DFT results

crystal, space group, functional, result
InI3 (indium triiodide), #15, r2SCAN+rVV10, mean Bader basin volume V_Bader of In 19.8 Å^3; mean Bader basin volume V_Bader of I 51.0 Å^3
NiCu, #8, r2SCAN, mean Bader basin volume V_Bader of Ni 11.0 Å^3; mean Bader basin volume V_Bader of Cu 10.8 Å^3
Pd8PtSb2, C2/m, r2SCAN, mean Bader basin volume V_Bader of Pd 15.8 Å^3; mean Bader basin volume V_Bader of Pt 18.1 Å^3; mean Bader basin volume V_Bader of Sb 16.9 Å^3
MgNb2Ru5B2, P4/mbm, r2SCAN, mean Bader basin volume V_Bader of Mg 4.7 Å^3; mean Bader basin volume V_Bader of Nb 13.0 Å^3; mean Bader basin volume V_Bader of Ru 17.0 Å^3; mean Bader basin volume V_Bader of B 7.1 Å^3
Ga3PSe3, #31, r2SCAN, mean Bader basin volume V_Bader of Ga 14.8 Å^3; mean Bader basin volume V_Bader of P 26.1 Å^3; mean Bader basin volume V_Bader of Se 31.9 Å^3
Ca2ScPt4Ge3, P-4m2, r2SCAN, mean Bader basin volume V_Bader of Ca 13.5 Å^3; mean Bader basin volume V_Bader of Sc 10.9 Å^3; mean Bader basin volume V_Bader of Pt 25.3 Å^3; mean Bader basin volume V_Bader of Ge 17.5 Å^3
Sr3Pd7Au2, R-3m, r2SCAN, mean Bader basin volume V_Bader of Sr 18.0 Å^3; mean Bader basin volume V_Bader of Pd 20.4 Å^3; mean Bader basin volume V_Bader of Au 21.1 Å^3
Hf(O2)(SO4), Pnma, r2SCAN, mean Bader basin volume V_Bader of Hf 9.5 Å^3; mean Bader basin volume V_Bader of S 3.3 Å^3; mean Bader basin volume V_Bader of O 14.8 Å^3
RbRa4F10, #139, r2SCAN, mean Bader basin volume V_Bader of Rb 25.5 Å^3; mean Bader basin volume V_Bader of Ra 28.1 Å^3; mean Bader basin volume V_Bader of F 17.3 Å^3
K2Pb2TeSe2, #12, r2SCAN+rVV10, mean Bader basin volume V_Bader of K 22.8 Å^3; mean Bader basin volume V_Bader of Pb 34.2 Å^3; mean Bader basin volume V_Bader of Te 56.2 Å^3; mean Bader basin volume V_Bader of Se 39.8 Å^3
Ca8Ir2In, #5, r2SCAN, mean Bader basin volume V_Bader of Ca 20.8 Å^3; mean Bader basin volume V_Bader of Ir 58.2 Å^3; mean Bader basin volume V_Bader of In 63.9 Å^3
Ti13In3, #38, r2SCAN, mean Bader basin volume V_Bader of Ti 16.4 Å^3; mean Bader basin volume V_Bader of In 26.4 Å^3
Sn3MoF9, Cc, r2SCAN+U, mean Bader basin volume V_Bader of Sn 25.7 Å^3; mean Bader basin volume V_Bader of Mo 13.0 Å^3; mean Bader basin volume V_Bader of F 15.3 Å^3
Hf2Mn7, #5, r2SCAN, mean Bader basin volume V_Bader of Hf 15.4 Å^3; mean Bader basin volume V_Bader of Mn 15.6 Å^3
Ta2NbMoS8, #25, r2SCAN+rVV10, mean Bader basin volume V_Bader of Ta 12.3 Å^3; mean Bader basin volume V_Bader of Nb 12.4 Å^3; mean Bader basin volume V_Bader of Mo 13.1 Å^3; mean Bader basin volume V_Bader of S 22.8 Å^3
Hf2ZrC2, R-3m, r2SCAN, mean Bader basin volume V_Bader of Hf 17.8 Å^3; mean Bader basin volume V_Bader of Zr 11.7 Å^3; mean Bader basin volume V_Bader of C 14.4 Å^3
CuNiRhS4, #74, r2SCAN, mean Bader basin volume V_Bader of Cu 13.7 Å^3; mean Bader basin volume V_Bader of Ni 9.3 Å^3; mean Bader basin volume V_Bader of Rh 13.5 Å^3; mean Bader basin volume V_Bader of S 19.2 Å^3
La4SiSbN, #63, r2SCAN+rVV10, mean Bader basin volume V_Bader of La 24.9 Å^3; mean Bader basin volume V_Bader of Si 40.6 Å^3; mean Bader basin volume V_Bader of Sb 44.3 Å^3; mean Bader basin volume V_Bader of N 14.7 Å^3
Ti8CoAg3, #123, r2SCAN, mean Bader basin volume V_Bader of Ti 13.8 Å^3; mean Bader basin volume V_Bader of Co 17.7 Å^3; mean Bader basin volume V_Bader of Ag 22.0 Å^3
Ni12CuGe3, P4/mmm, r2SCAN, mean Bader basin volume V_Bader of Ni 10.7 Å^3; mean Bader basin volume V_Bader of Cu 10.6 Å^3; mean Bader basin volume V_Bader of Ge 12.3 Å^3
Pd4Pt3, C2/m, r2SCAN, mean Bader basin volume V_Bader of Pd 14.7 Å^3; mean Bader basin volume V_Bader of Pt 16.3 Å^3
Ni2(O3)(SO4), #31, r2SCAN+U, mean Bader basin volume V_Bader of Ni 9.7 Å^3; mean Bader basin volume V_Bader of S 3.3 Å^3; mean Bader basin volume V_Bader of O 11.5 Å^3
LaTiAs2, R-3m, r2SCAN, mean Bader basin volume V_Bader of La 22.0 Å^3; mean Bader basin volume V_Bader of Ti 11.4 Å^3; mean Bader basin volume V_Bader of As 28.7 Å^3
La2Pt4InSb3, #115, r2SCAN, mean Bader basin volume V_Bader of La 22.8 Å^3; mean Bader basin volume V_Bader of Pt 24.5 Å^3; mean Bader basin volume V_Bader of In 18.8 Å^3; mean Bader basin volume V_Bader of Sb 21.6 Å^3
BaCuSn2, #65, r2SCAN, mean Bader basin volume V_Bader of Ba 28.0 Å^3; mean Bader basin volume V_Bader of Cu 18.1 Å^3; mean Bader basin volume V_Bader of Sn 32.4 Å^3
Rb2Cu3RhF12, #166, r2SCAN+U, mean Bader basin volume V_Bader of Rb 29.4 Å^3; mean Bader basin volume V_Bader of Cu 9.0 Å^3; mean Bader basin volume V_Bader of Rh 10.6 Å^3; mean Bader basin volume V_Bader of F 14.8 Å^3
Rb2MgZnBi2, Ibam, r2SCAN+rVV10, mean Bader basin volume V_Bader of Rb 31.6 Å^3; mean Bader basin volume V_Bader of Mg 8.4 Å^3; mean Bader basin volume V_Bader of Zn 19.8 Å^3; mean Bader basin volume V_Bader of Bi 55.0 Å^3
Sc8Ti, #139, r2SCAN, mean Bader basin volume V_Bader of Sc 21.2 Å^3; mean Bader basin volume V_Bader of Ti 40.9 Å^3
Na2Pb3ThS6, #12, r2SCAN+rVV10, mean Bader basin volume V_Bader of Na 9.5 Å^3; mean Bader basin volume V_Bader of Pb 24.4 Å^3; mean Bader basin volume V_Bader of Th 21.0 Å^3; mean Bader basin volume V_Bader of S 31.4 Å^3
BaPtZn2Ga, Imm2, r2SCAN, mean Bader basin volume V_Bader of Ba 25.2 Å^3; mean Bader basin volume V_Bader of Pt 27.3 Å^3; mean Bader basin volume V_Bader of Zn 18.2 Å^3; mean Bader basin volume V_Bader of Ga 18.8 Å^3
K3ErSb2O6, P-3m1, r2SCAN, mean Bader basin volume V_Bader of K 19.2 Å^3; mean Bader basin volume V_Bader of Er 12.6 Å^3; mean Bader basin volume V_Bader of Sb 26.1 Å^3; mean Bader basin volume V_Bader of O 16.5 Å^3
CaAu2Ga, #62, r2SCAN, mean Bader basin volume V_Bader of Ca 13.7 Å^3; mean Bader basin volume V_Bader of Au 26.1 Å^3; mean Bader basin volume V_Bader of Ga 15.5 Å^3